DFT results

With HSE06, we obtain for N on P's site next to P on In's site in zinc-blende InP (F-43m) (charge +1, spin 1/2, about C3v symmetry, nucleus: P with 3 P at 2.26 Å, part of the defect, 3.23 Å from the atom with the most spin) (remark: this charge is never the stable one; the isotropic part lacks core polarization) a ³¹P isotropic hyperfine interaction a_iso of 372 MHz and a ³¹P dipolar HFC A_dip (A∥ = A_iso + 2A_dip) of 16.2 MHz. With PBEsol on HSE06 geometries, we obtain for Pt on Ga's site in zinc-blende GaP (F-43m) (charge +1, spin 1, about Cs symmetry, nucleus: P with 4 Ga at 2.36 Å, 5.95 Å from the atom with the most spin, mean of 2 alike) (remark: the ground state is unsure; the isotropic part lacks core polarization; in a test radical the isotropic part was over 25% off the all-electron value) a ³¹P isotropic hyperfine interaction a_iso of 25.6 MHz and a ³¹P dipolar HFC A_dip (A∥ = A_iso + 2A_dip) of 5.03 MHz.